Q: What does r2SCAN meta-GGA give for Sc5Au6Al in Immm?
A: The main component Vzz of the EFG tensor at Al is -1.07 ×10²¹ V/m², the asymmetry parameter η of the Al EFG tensor is 0.25, the magnitude of the Al quadrupole coupling constant is 3.78 MHz and the highest-frequency Al NQR line is 1.12 MHz.

Q: What does r2SCAN+rVV10 give for monoclinic La4GeAs2S in P2/m?
A: The bare Drude plasma energy is 1.56 eV, the lowest principal unscreened plasma frequency is 1.35 eV, the energy of the lowest plasmon mode is 10.92 eV, the solar absorptance at zero transmittance is 65 %, the daylight transmittance of a 10 nm film is 50 % and the hyperbolic bandwidth is 0.00 eV.

Q: What does r2SCAN meta-GGA give for orthorhombic intermetallic BaIn in Cmcm?
A: The mean imaginary part of the interband dielectric function from 800 to 2500 nm is 26.

Task: estimate the r2SCAN meta-GGA result for orthorhombic titanium iron boride TiFeB3 in Cmcm.
Answer: titanium 3d occupation number per atom 2.9, DOS-weighted average of E − EF over occupied Ti 3d states -3.39 eV, iron 3d occupation number per atom 6.7, DOS-weighted average of E − EF over occupied Fe 3d states -3.08 eV, boron 2p occupation number per atom 2.6 and DOS-weighted average of E − EF over occupied B 2p states -5.33 eV

Q: What does r2SCAN meta-GGA give for tetragonal intermetallic Y2Pt9Zn in P4/mmm?
A: The mean Bader effective charge QB of Y is 1.80 e, the mean Bader effective charge QB of Pt is -0.49 e and the mean Bader effective charge QB of Zn is 0.78 e.

Q: What does r2SCAN meta-GGA give for Sr3Mg2In3 in Immm?
A: The main component Vzz of the EFG tensor at Mg is 0.42 ×10²¹ V/m², the asymmetry parameter η of the Mg EFG tensor is 0.99, the magnitude of the Mg quadrupole coupling constant is 2.04 MHz and the highest-frequency Mg NQR line is 0.540 MHz.

Q: What does r2SCAN meta-GGA give for Sc4CBi2N in P-3m1?
A: The ε′(633 nm) is 0.17 and the absorptive part ε2 of the complex permittivity for 633 nm light is 12.

Q: What does r2SCAN meta-GGA give for orthorhombic dysprosium rhenium boride Dy2ReB6 in Pbam (remark: metallic, and in good metals electrons carry most of the heat)?
A: The ratio of bulk modulus to shear modulus is 1.11, the P-wave velocity VP is 6.95 km/s, the transverse speed of sound is 4.45 km/s, the average sound velocity is 4.89 km/s, the Debye temperature is 658 K and the minimum lattice thermal conductivity is 1.8 W/(m·K).

Task: estimate the r2SCAN meta-GGA result for orthorhombic SrSnO3 in Pnma.
Answer: mean Bader effective charge QB of Sr 1.63 e, mean Bader effective charge QB of Sn 2.58 e and mean Bader effective charge QB of O -1.40 e

Task: estimate the r2SCAN+rVV10 result for tetragonal francium osmium oxide Fr4OsO4 in I4/m.
Answer: total magnetic moment per atom 0.00 μB/atom

Q: What does r2SCAN+rVV10 give for monoclinic lead tin bromide PbSn5Br12 in C2/m?
A: The main component Vzz of the EFG tensor at Pb is 5.32 ×10²¹ V/m² and the asymmetry parameter η of the Pb EFG tensor is 0.00.

Task: estimate the r2SCAN+rVV10 result for monoclinic lithium thallium zinc telluride LiTlZnTe2 in C2/m.
Answer: main component Vzz of the EFG tensor at Li -0.033 ×10²¹ V/m², asymmetry parameter η of the Li EFG tensor 0.66, magnitude of the Li quadrupole coupling constant 0.032 MHz, highest-frequency Li NQR line 0.017 MHz, main component Vzz of the EFG tensor at Tl -3.67 ×10²¹ V/m² and asymmetry parameter η of the Tl EFG tensor 0.03

Task: estimate the r2SCAN meta-GGA result for hexagonal intermetallic Sc3Ru2RhAl3 in P-62m.
Answer: R(450 nm) 60 %, R(550 nm) 63 %, R(633 nm) 62 % and R(650 nm) 61 %

Q: What does r2SCAN meta-GGA give for orthorhombic Mg2RhO2(BO3) in Pbam?
A: The mean Bader effective charge QB of Mg is 1.76 e, the mean Bader effective charge QB of Rh is 1.32 e, the mean Bader effective charge QB of B is 2.41 e and the mean Bader effective charge QB of O is -1.45 e.

Q: What does HSE06 hybrid DFT give for monoclinic HfI2Br2 in P2/c?
A: The computed Eg is 3.21 eV.

Q: What does r2SCAN meta-GGA give for the 119Sn Mössbauer parameters of cubic intermetallic Rh2AgSn in Fm-3m?
A: The tin isomer shift referenced to SnO2 or CaSnO3 is 1.39 mm/s and the quadrupolar splitting for Sn is 0.00 mm/s.